First-principles data

SbO2 in #52 | r2SCAN | mean Bader charge (Sb) 2.59 e | mean Bader charge (O) -1.30 e
SrInPuCl6 (strontium indium plutonium chloride) in #163 | r2SCAN+U | mean Bader charge (Sr) 1.64 e | mean Bader charge (In) 0.85 e | mean Bader charge (Pu) 2.07 e | mean Bader charge (Cl) -0.76 e
Ti-Cu-Sn compound Ti5CuSn3 in #193 | r2SCAN | mean Bader charge (Ti) 1.11 e | mean Bader charge (Cu) -1.00 e | mean Bader charge (Sn) -1.52 e
Hf-Nb-Ga compound HfNb2Ga4 in #139 | r2SCAN | mean Bader charge (Hf) 1.46 e | mean Bader charge (Nb) 0.65 e | mean Bader charge (Ga) -0.69 e